Simulation summary

| Compound | Symmetry | Method | Band gap Eg neglecting spin-orbit coupling (r2SCAN) [eV] |
|---|---|---|---|
| Ca8In2SiN4 | Ibam | r²SCAN | 0.28 |
| C7H15NO5 | P21 | r²SCAN | 5.40 |